HfSn3S8 (R-3m) | DFT-r2SCAN | formation energy: -0.8 eV atom⁻¹
TlCdFBr2 (P2_1/m), two-dimensional crystal, layer count 1 | rev-vdW-DF2 | formation energy: -1.3 eV atom⁻¹
CoPt3 (P4/mmm) | DFT-PBEsol | formation energy: -0.1 eV atom⁻¹
Zr3O (P-31c) | DFT-PBEsol | formation energy: -1.5 eV atom⁻¹
ordered Cu2HgSiTe3.5S0.5 (P1) | DFT-HSE06 | formation energy: -0.3 eV atom⁻¹
MgNb2Ir3 (P4/mmm) | OFR2 (remark: doubtful: it includes the strain energy of another functional's geometry) | formation energy: -0.5 eV atom⁻¹
ordered Ba3.5Sr0.5PdAu3 (Fmm2) | DFT-PBEsol | formation energy: -0.6 eV atom⁻¹
LaB7C (P-6m2) | MACE-MPA-0 (machine-learned potential) | formation energy: 0.3 eV atom⁻¹
Al3B4N7 (R3m) | PET-OMat-S (machine-learned potential) | formation energy: -1.0 eV atom⁻¹
Y9Al3S2O (P-3m1) | DFT-r2SCAN | formation energy: -1.1 eV atom⁻¹
Te2As2S (P-1) | mBEEF (remark: doubtful: it includes the strain energy of another functional's geometry) | formation energy: 0.0 eV atom⁻¹
BaNi2Si (P63/mmc) | DFT-PBEsol | formation energy: -0.5 eV atom⁻¹
Fe3Co3Ni4 (P3m1) | DFT-PBEsol | formation energy: 0.0 eV atom⁻¹
Cu3AuIn8 (P422) | r²SCAN+SOC (remark: doubtful: it includes the strain energy of another functional's geometry) | formation energy: -0.1 eV atom⁻¹
Y3PSbAs (C2/m) | DFT-HSE06 | formation energy: -1.7 eV atom⁻¹
RbMnCl3 (rubidium manganese trichloride) (P4/mbm) | BLYP (remark: not the ground state) | formation energy: -1.8 eV atom⁻¹; vs lab value: RbMnCl3 (hexagonal, hexagonal BaTiO3 type, P63/mmc): formation enthalpy -224.7 kcal/mol (298 K, solution calorimetry)
Sc4Co3RuC8 (I-42m) | DFT-HSE06 | formation energy: -0.2 eV atom⁻¹
CsTlCu2Ti2Se6 (Pm) | PET-OMAD-S (machine-learned potential) | formation energy: -0.9 eV atom⁻¹
Sc2Pd2Ge (C2/c) | DFT-PBEsol | formation energy: -0.9 eV atom⁻¹
ordered CsI0.5Br1.5 (Cm) | PET-OMAD-S (machine-learned potential) | formation energy: -1.4 eV atom⁻¹
ordered Sn0.75Si0.25AsS (P1) | vdW-DF2 (remark: doubtful: it relaxed to a cell whose proportions differ from the given one's by over 8%) | formation energy: -0.2 eV atom⁻¹
CaMgTe2O8 (P-3m1) | DFT-r2SCAN | formation energy: -1.7 eV atom⁻¹
Co2Ag2Cu (R3m) | DFT-PBEsol | formation energy: 0.4 eV atom⁻¹
Ag4In4Te3Se5 (P1) | DFT-r2SCAN | formation energy: -0.5 eV atom⁻¹